{"formula": "Hf3O3N2", "sg": "Cm", "xc": "r²SCAN", "remark": "signs depend on the cell's orientation", "r62 Pockels coefficient [pm/V]": -2.11, "r53 Pockels coefficient [pm/V]": 1.88, "r21 Pockels coefficient [pm/V]": -1.54, "r11 Pockels coefficient [pm/V]": -1.08, "r31 Pockels coefficient [pm/V]": 1.05, "r23 Pockels coefficient [pm/V]": -0.77}
{"formula": "CaNiAl9", "sg": "P63/mmc", "xc": "r²SCAN", "percentage lattice strain Δa/a at 1% volume dilatation": 0.38, "percentage change in lattice constant c for a volume change of 1%": 0.23}